{"formula": "MoPaPb2O6", "sg": "#12", "xc": "r²SCAN+U shifted to the HSE06 gap", "calculated onset above band gap [eV]": 0.96, "onset of direct absorption at 10 per μm [eV]": 3.06, "direct absorption at 589 nm [per μm]": 1.9, "efficiency of an ideal solar cell 0.5 μm thick by direct absorption [%]": 11.7}